We ran r2SCAN+rVV10 on rhombohedral RbPuTe$_2$ in R$\bar{3}$m, #166 and found that its volume per atom is 38.6 Å^3/atom. When MoRhPt2 in Pmm2 is calculated with r2SCAN, the volume per atom is 14.8 Å^3/atom. We ran r2SCAN on orthorhombic La$_6$Cu$_5$Al in Cmmm, #65 and found that its volume per atom is 24.7 Å^3/atom. We ran r2SCAN on rhombohedral Eu$_6$SbO$_{12}$ in R$\bar{3}$, #148 and found that its volume per atom is 14.2 Å^3/atom. When monoclinic C$_{16}$H$_{17}$NSi in P2$_1$/m, #11 is calculated with r2SCAN+rVV10, the volume per atom is 9.3 Å^3/atom. When orthorhombic Ca$_6$Ag$_2$In in Immm, #71 is calculated with r2SCAN, the volume per atom is 31.5 Å^3/atom. We ran r2SCAN on orthorhombic LaCoNi in Imma, #74 and found that its volume per atom is 19.5 Å^3/atom. When hexagonal Ti$_6$MnGe$_2$ in P$\bar{6}$2m, #189 is calculated with r2SCAN, the volume per atom is 16.0 Å^3/atom. We ran r2SCAN on rhombohedral AgHg$_6$F$_{12}$ in R$\bar{3}$, #148 and found that its volume per atom is 15.9 Å^3/atom. When orthorhombic C$_8$H$_4$ClNO$_2$ in Pna2$_1$, #33 is calculated with r2SCAN+rVV10, the volume per atom is 10.6 Å^3/atom. We ran r2SCAN on Na6PtAs2 in R-3m and found that its volume per atom is 22.6 Å^3/atom. We ran r2SCAN on tetragonal CuPtTaO$_6$ in P4$_2$nm, #102 and found that its volume per atom is 10.8 Å^3/atom. When LaPuBr5 in P21/m is calculated with r2SCAN+rVV10, the volume per atom is 31.7 Å^3/atom. We ran r2SCAN on Ti2NbRh3 in P4/mmm and found that its volume per atom is 15.0 Å^3/atom. We ran r2SCAN+rVV10 on triclinic Ag$_{14}$Mg$_2$Te$_9$ in P$\bar{1}$, #2 and found that its volume per atom is 25.4 Å^3/atom. We ran r2SCAN on tetragonal Nb$_6$WPt in I4/mmm, #139 and found that its volume per atom is 17.4 Å^3/atom. When monoclinic Zr$_4$Cu$_2$In$_5$ in P2/m, #10 is calculated with r2SCAN, the volume per atom is 20.4 Å^3/atom. We ran r2SCAN on tetragonal Fe2Co2NiIrAl2 in P-4m2, No. 115 and found that its volume per atom is 12.2 Å^3/atom. When rhombohedral PtCdSn in R$\bar{3}$m, #166 is calculated with r2SCAN, the volume per atom is 21.8 Å^3/atom. We ran r2SCAN on tetragonal ordered ScGa$_{0.8}$Al$_{0.2}$ in P4/mmm, #123 and found that its volume per atom is 18.7 Å^3/atom. When triclinic C$_9$H$_9$NNaO$_7$PS in P$\bar{1}$, #2 is calculated with r2SCAN+rVV10, the volume per atom is 10.5 Å^3/atom. We ran r2SCAN+rVV10 on orthorhombic Ac$_2$OTe$_2$ in Ibam, #72 and found that its volume per atom is 30.7 Å^3/atom. When monoclinic Sr$_3$InO in C2/c, #15 is calculated with r2SCAN+rVV10, the volume per atom is 31.8 Å^3/atom. When orthorhombic NaCuHfSe$_2$S in Cmcm, #63 is calculated with r2SCAN, the volume per atom is 20.8 Å^3/atom.